compound & symmetry & method & remark & result \\
\hline
LuSbCl$_6$ & C2 & r2SCAN+D3(BJ) & - & m$_h$* (harmonic average over directions) 2.443 m₀ \\
tetragonal Ag$_2$GaS$_4$Y & I$\bar{4}$, No. 82 & r2SCAN+D3(BJ)-ATM & - & m$_h$* (harmonic average over directions) 1.980 m₀ \\
orthorhombic ordered MgS$_{0.4}$Se$_{0.6}$ & Imm2, No. 44 & DFT-PBEsol & - & m$_h$* (harmonic average over directions) 0.898 m₀; shear modulus (VRH average) 16.18 GPa; modulus of elasticity (Hill average) 43.94 GPa; Voigt-Reuss-Hill Poisson ratio ν$_{VRH}$ 0.357; speed of sound (longitudinal, polycrystalline) 5.061 km/s \\
trigonal ordered MgSe$_{0.125}$Te$_{0.875}$ & P3m1, No. 156 & DFT-r2SCAN & - & m$_h$* (harmonic average over directions) 0.674 m₀ \\
RbMgAs3O6 & R3 & PBEsol+D3 & doubtful & m$_h$* (harmonic average over directions) 3.140 m₀ \\
monoclinic AlAu$_2$InS$_2$Se$_2$ & C2, No. 5 & DFT-r2SCAN & - & m$_h$* (harmonic average over directions) 1.136 m₀ \\
monoclinic La$_3$SSe$_2$Te$_3$Tl$_3$ & Cm, No. 8 & rVV10 & - & m$_h$* (harmonic average over directions) 0.332 m₀ \\
tetragonal MgSbTl & P4/nmm, No. 129 & MVS & - & m$_h$* (harmonic average over directions) 0.251 m₀ \\